Calculations on InSnI₃ (space group Pnma) with DFT-r2SCAN yield a bulk modulus of 12 GPa.
Calculations on Li₁₇MnTiTa₁₇O₃₆ (space group Cm) with DFT-r2SCAN yield a bulk modulus of 178 GPa.